| crystal | space group | theory | remark | result |
|---|---|---|---|---|
| Fe$_{2}$CaBa$_{3}$O$_{9}$ | P-3m1 | r2SCAN+rVV10 | - | largest atomic spin magnetic moment 2.380 μ_B |
| RuUSi | Pnma | HSE06 | doubtful: the cells may be in different spin or electronic states, so their differences needn't come from the stated change | DOS within ~0.4 eV of E$_{F}$ 0.901 states/eV per atom |